Computed values

Task: estimate the r2SCAN+rVV10 result for CsRbCr2Br6 (space group Cc).
Answer: density 4.33 g/cc, energy above the convex hull of competing phases 1 meV per atom and E_coh per atom 3.24 eV atom⁻¹

Q: What does PBE give for Gd2AuAl6Si4 (space group R-3m, no. 166)?
A: The formation energy from the elements is -0.4 eV atom⁻¹.

Q: What does r2SCAN give for Lu2ZrSeS4 (space group Cm, no. 8)?
A: The theoretical minimum vertical gap between the valence and conduction bands is 1.68 eV.

Task: estimate the HSEsol result for Rb2GaH3 (space group P-3m1, no. 164).
Answer: atomic volume 22 Å3/atom